RPBE//rev-vdW-DF2 predicts that the reaction Mo((CH3)3CN)* → Mo* + (CH3)3CN* on Mo/N-terminated β-Mo2N(001) (remark: this method puts whole depositions too far uphill; the program warned about an electronic state) has a reaction energy (each species adsorbed separately) of 0.61 eV. LAK on r2SCAN geometries predicts that a Zn atom (bonded to 4 O at 1.93 to 2.01 Å) in a-InGaZnO<sub>4</sub> at a low density of 5.24 g/cm³ (pristine structure from quench run 8) (remark: such values missed their lab check; a learned potential made the glass) has a quadrupole coupling C_Q of ⁶⁷Zn of -20.8 MHz. r2SCAN with semicore states gives an In atom (bonded to 5 O at 2.09 to 2.19 Å) in amorphous InZnO_x (In/Zn = 1/1) (pristine structure from quench run 3) (remark: such values missed their lab check, which had only other elements; a learned potential made the glass; the sign means little, as η is near 1) a quadrupole coupling C_Q of ¹¹⁵In of 166 MHz. RPBE//rev-vdW-DF2 gives adsorbed TiBr<sub>4</sub> on N/Ti-terminated TiN(100) (remark: the same calculation in rev-vdW-DF2 missed its lab check on binding energies) a harmonic free energy of adsorption at 10 Pa (200 °C) of -0.51 eV, a harmonic free energy of adsorption at 10 Pa (300 °C) of -0.22 eV and a harmonic free energy of adsorption at 10 Pa (400 °C) of 0.06 eV. RPBE//r2SCAN+rVV10 predicts that the reaction N-H* + Hf(OtBu)4 → N-Hf(OtBu)3* + tBuOH (first ligand exchange) on β-phase Si<sub>3</sub>N<sub>4</sub>(0001) with surface group densities of 6.0 nm⁻² (NH<sub>2</sub>) and 6.0 nm⁻² (NH) (periodic surface cell, 1.50 nm²) (remark: r2SCAN+rVV10 missed its lab check on barriers) has an activation barrier (from the adsorbed state) of 2.16 eV, a transition-state energy (relative to the separated reactants) of 3.06 eV, a reverse barrier (from the adsorbed products) of 0.67 eV and an overall barrier (largest rise from any state to a later one, desorption included) of 3.06 eV. r2SCAN+rVV10 gives the reaction Si-O + HF → Si-F + H-O of one molecule with one Si-O bond in methyl-terminated OSG (SiCOH) with Me/Si ≈ 0.33 (Si<sub>30</sub>C<sub>10</sub>O<sub>55</sub>H<sub>30</sub> cell) (transition state for one 1.63 Å Si–O bond chosen for a low TS energy, attacked Si bonded to 4 O, leaving O bonded to 2 Si with a bond angle of 127°) (remark: the glass is a bond-switching model) an imaginary wavenumber with the rest of the glass held still of 551 cm-1, a distance from the attacked Si to the leaving O of 1.79 Å, a distance from the attacked Si to the molecule's F of 1.92 Å, a distance from the molecule's F to the transferred H of 1.22 Å and a distance from the leaving O to the transferred H of 1.15 Å. DFT-LDA gives Be-doped rock-salt MgO (1 Be replacing Mg in 16 formula units) ((001) film, 0% epitaxial strain, R3m structure, pseudocubic cell with a ≤ b) (remark: the same calculation in PBEsol on the r2SCAN+rVV10 structure missed its lab check) an optical permittivity along a of 3.13, an optical permittivity along b of 3.13 and an optical permittivity along c of 3.13. r2SCAN+rVV10//rev-vdW-DF2 predicts that H<sub>2</sub>O on the (0001) surface of ruthenium precovered with 7.9 oxygen atoms per nm² (cell cross-section 1.02 nm^2) (remark: the same calculation in rev-vdW-DF2 missed its lab check on clean surfaces) has an adsorption energy (negative if bound) of -0.94 eV and a change in adsorption energy from the clean surface (positive if weaker) of -0.20 eV.